Task: estimate the GGA-PBEsol result for rhombohedral B4C (R-3m).
Answer: volume per atom 7.3 A^3/atom